Computed values

## Au1 Bi1 Te1 (P2₁3, #198), (001) slab, 3.4 Å film
r2SCAN meta-GGA results
mean nearest-neighbour (NN) spacing: 2.799 angstrom
slab thickness d between the centres of the outermost atoms: 1.687 angstrom
smallest interatomic separation: 2.796 angstrom

## PbTiO3 (P21/m), neutral O vacancy (1-fold site), 30-atom cell, from the pure elements
DFT-LDA results
remark: doubtful: it includes the strain energy of another functional's geometry
formation energy: 5.13 eV

## Cs2 Rb2 S1 Se4 Te1 (Cm, #8)
MS0 results
formation enthalpy: -0.93 eV atom⁻¹

## Ge1 Ni3 (I4/mmm, #139), (100) slab, 5.4 Å film
WC results
remark: doubtful: it includes the strain energy of another functional's geometry
surface energy per unit area: 2.09 J m⁻²

## Mo3 S8 Sr1 W3 (P1, #1)
r2SCAN meta-GGA results
formation enthalpy: -0.96 eV atom⁻¹

## Ge1 Hf1 V1 (Fmmm, #69)
r2SCAN meta-GGA results
average DOS within approximately ±0.4 eV of the Fermi level: 0.511 states/eV per atom

## Ge1 N3 Sr3 (R3̄, #148), neutral F interstitial defect, 28-atom cell
r2SCAN meta-GGA results
maximum atomic displacement in the host lattice: 0.196 angstrom

## Ga4 S3 Se1 (Cm, #8)
r2SCAN+D3(BJ) results
hole effective mass m_h* harmonically averaged over directions: 0.446 m_0
G_Hill: 21.84 GPa
Young's modulus (Voigt–Reuss–Hill average): 53.98 GPa
ΔE_mix vs. R3m GaSe and R3m GaS: 5.552 meV per atom
Hill-averaged Poisson ratio: 0.236

## A15 Cr3Rh (Pm-3n), Ca substituting for Cr, 1 in 24
r2SCAN meta-GGA results
remark: doubtful
unit-cell edge length a: 4.826 angstrom
doped-site bond distance d_avg, averaged over the 14 nearest neighbours: 2.925 angstrom
per-atom volume change ΔV/V_0: 15.92 %

## F1 O3 P1 Sn1 (P2₁/c, #14), 2D sheet, 1 layer
HSE06 hybrid DFT results
calculated minimum direct energy gap: 5.004 eV

## NiAs-type SnCu, Pd dopant on a Sn site, 25% Pd
HISS results
average DOS within approximately ±0.4 eV of the Fermi level: 0.344 states/eV per atom

## CrMn3Te8 (R-3m), sheet, 2 layers
HSE06 hybrid DFT results
average DOS within approximately ±0.2 eV of the Fermi level: 0.278 states/eV per atom
spin polarization near the Fermi level: 60.89 %
maximum atom-resolved spin moment: 3.972 μB